{"compound": "tetragonal YPdSi₃", "space_group": "I4mm", "method": "r²SCAN", "4d-projected electron count per Y site in the occupied bands": 2.1, "normalized first moment of the occupied Y 4d projected density of states about EF [eV]": -3.38, "4d-projected electron count per Pd site in the occupied bands": 9.2, "normalized first moment of the occupied Pd 4d projected density of states about EF [eV]": -4.97, "3p-projected electron count per Si site in the occupied bands": 2.8, "normalized first moment of the occupied Si 3p projected density of states about EF [eV]": -4.45}
{"compound": "cubic MnCuZn₂", "space_group": "Fm-3m", "method": "r²SCAN", "average partial charge on manganese by Bader partitioning [e]": 0.51, "average partial charge on copper by Bader partitioning [e]": -0.28, "average partial charge on zinc by Bader partitioning [e]": -0.12}
{"compound": "Ca5LaIn6", "space_group": "Cmmm", "method": "r²SCAN", "ΔEf [eV atom⁻¹]": -0.59}
{"compound": "tetragonal NaBiMoO₄(SO₄)", "space_group": "I-4", "method": "r²SCAN", "energy separation ΔE to the next valence band [eV]": 0.23}
{"compound": "monoclinic TiNb₆Mn₂", "space_group": "C2/m", "method": "r²SCAN", "remark": "metallic, and in good metals electrons carry most of the heat", "K/μ": 2.67, "longitudinal wave velocity [km/s]": 4.93, "transverse wave speed cT [km/s]": 2.47, "average speed of sound [km/s]": 2.77, "Debye temperature θD [K]": 321, "minimum phonon thermal conductivity [W m-1 K-1]": 0.83}
{"compound": "monoclinic RbAlS₃", "space_group": "Cc", "method": "r²SCAN+rVV10", "mean atomic volume [Å3/atom]": 26.8}
{"compound": "triclinic C₁₄H₁₂AgN₃O₅", "space_group": "P-1", "method": "HSE", "calculated smallest direct band-gap energy Eg,dir [eV]": 3.38, "calculated Eg^SOC [eV]": 3.31}
{"compound": "LaSc2Rh", "space_group": "Pnma", "method": "r²SCAN", "magnetic moment per atom [μB per atom]": 0.00}
{"compound": "monoclinic Cs₂CaZn₂S₄", "space_group": "C2/m", "method": "r²SCAN+rVV10", "5p-projected electron count per Cs site in the occupied bands": 6.0, "occupied Cs 5p band centre relative to the VBM [eV]": -8.03, "3d-projected electron count per Zn site in the occupied bands": 10, "occupied Zn 3d band centre relative to the VBM [eV]": -6.14, "3p-projected electron count per S site in the occupied bands": 5.3, "occupied S 3p band centre relative to the VBM [eV]": -1.69}
{"compound": "orthorhombic BaMg₃Pd₂", "space_group": "Cmcm", "method": "r²SCAN", "ωp [eV]": 3.09, "Fermi-surface rms average of vF [×10⁵ m/s]": 3.82, "bulk resistivity × electron mean free path [×10⁻¹⁶ Ω m²]": 21.9, "plasma frequency along the direction where it is lowest [eV]": 2.86, "ωp,max [eV]": 3.26, "figure of merit ρλ along the optimal transport axis [×10⁻¹⁶ Ω m²]": 18.7}
{"compound": "BaAcNpN4", "space_group": "I4mm", "method": "r²SCAN", "CBM effective mass [mₑ]": 28.00}
{"compound": "orthorhombic NiBi₂", "space_group": "Pnma", "method": "r²SCAN+rVV10", "optical dielectric constant (real part, 633 nm)": -4.1, "imaginary permittivity ε″ at 633 nm": 28}